Relaxed structures from a DFT study of a free-standing (011) film of 4 cation layers cut from polar orthorhombic (Pca21) ZrO2; polar axis c, with 3 H2O taken up on each face and 1 × (H⁺ taken off on the positive face and H⁺ added on the negative face) per 38 Å² cell

They can include metastable forms, forms that only their symmetry keeps from distorting, and reference structures, such as a clean host or a free molecule. Many lattices were held, and may come from another functional. Learned potentials proposed many of the starting structures, and made any amorphous part.

A film (12 H, 22 O and 8 Zr atoms), relaxed in r2SCAN+rVV10:
42
Lattice="5.2732 0 0 0 7.1749 0 0 0 24.7" pbc="T T F"
H 0.217 3.56 6.993
O 0.098 4.073 7.793
H 4.609 5.554 7.779
H 1.609 5.762 8.136
O 4.353 6.468 8.078
H 3.347 6.528 8.199
O 1.822 6.663 8.428
H 3.297 1.634 8.632
O 3.998 1.671 9.294
Zr 0.309 0.151 9.695
O 1.325 1.956 9.701
Zr 5.199 3.538 9.776
O 3.323 4.215 10.081
O 0.698 5.253 10.399
O 4.015 7.017 11.139
Zr 2.814 1.82 11.289
O 1.411 0.201 11.517
Zr 2.513 5.409 11.456
O 4.717 2.597 11.696
O 1.967 3.387 12.205
O 3.987 5.207 13.014
Zr 5.105 7.144 13.033
O 1.304 5.54 13.343
O 3.291 0.986 13.353
Zr 0.189 3.575 13.406
O 0.692 1.534 13.967
O 3.938 3.32 14.766
Zr 2.859 5.138 14.787
Zr 2.47 1.789 15.046
O 1.469 3.678 15.107
O 4.619 6.454 15.151
H 1.041 6.699 15.684
O 2.011 6.843 15.744
H 4.405 7.132 15.817
H 0.828 2.955 16.612
O 3.678 1.567 16.786
H 0.024 1.717 16.975
O 0.959 2.062 16.984
H 3.518 3.576 17.093
O 3.347 4.543 17.067
H 3.181 1.078 17.451
H 2.65 4.717 17.707

A film (12 H, 22 O and 8 Zr atoms), relaxed in r2SCAN+rVV10:
42
Lattice="5.2732 0 0 0 7.1749 0 0 0 24.4" pbc="T T F"
H 0.306 3.421 7.004
H 4.466 5.664 7.49
H 1.275 5.638 7.589
O 0.296 4.057 7.724
O 1.513 6.584 7.746
H 2.525 6.624 7.776
O 4.079 6.395 8.004
H 3.492 5.055 8.984
O 4.118 1.726 9.287
Zr 0.127 0.114 9.364
O 1.404 1.786 9.372
Zr 0.145 3.38 9.694
O 3.396 4.417 9.73
O 0.727 5.321 10.056
Zr 2.823 1.708 10.921
O 3.931 6.962 10.944
O 1.309 0.179 11.328
Zr 2.379 5.437 11.281
O 4.478 2.821 11.554
O 1.716 3.388 11.596
Zr 5.042 7.102 12.816
O 3.861 5.222 12.866
O 3.277 1.02 13.087
Zr 0.105 3.558 13.21
O 1.213 5.45 13.152
O 0.652 1.544 13.698
O 3.897 3.338 14.591
Zr 2.78 5.138 14.665
Zr 2.474 1.763 14.758
O 1.43 3.596 14.961
O 4.52 6.485 14.959
H 0.876 6.748 15.359
O 1.844 6.913 15.433
H 4.328 7.168 15.638
H 0.399 3.492 16.396
O 3.528 1.421 16.535
O 3.166 4.892 16.899
H 3.129 0.78 17.133
H 4.672 2.561 17.107
H 3.995 4.321 17.097
O 5.211 3.38 17.256
H 2.436 4.501 17.396

A film (12 H, 22 O and 8 Zr atoms), relaxed in r2SCAN+rVV10:
42
Lattice="5.2732 0 0 0 7.1749 0 0 0 24.6" pbc="T T F"
H 0.156 3.516 6.995
O 0.053 4.029 7.797
H 4.552 5.509 7.792
H 1.55 5.719 8.126
O 4.296 6.418 8.101
H 3.289 6.478 8.218
O 1.762 6.617 8.426
H 3.258 1.578 8.641
O 3.957 1.623 9.305
Zr 0.266 0.098 9.714
O 1.275 1.909 9.722
Zr 5.154 3.496 9.782
O 3.269 4.159 10.104
O 0.654 5.201 10.42
O 3.976 6.964 11.151
Zr 2.777 1.783 11.293
O 1.374 0.144 11.54
Zr 2.471 5.347 11.492
O 4.678 2.579 11.703
O 1.934 3.331 12.251
Zr 5.063 7.081 13.043
O 3.909 5.177 13.059
O 3.266 0.975 13.314
Zr 0.13 3.525 13.434
O 1.226 5.464 13.383
O 0.634 1.493 13.975
O 3.892 3.309 14.804
Zr 2.773 5.107 14.866
Zr 2.468 1.75 14.989
O 1.406 3.58 15.198
O 4.511 6.443 15.162
H 0.892 6.724 15.586
O 1.857 6.885 15.667
H 4.324 7.126 15.841
H 0.39 3.473 16.63
O 3.519 1.401 16.756
O 3.155 4.866 17.105
H 3.121 0.748 17.342
H 4.667 2.54 17.342
H 3.981 4.295 17.314
O 5.201 3.361 17.489
H 2.421 4.487 17.605
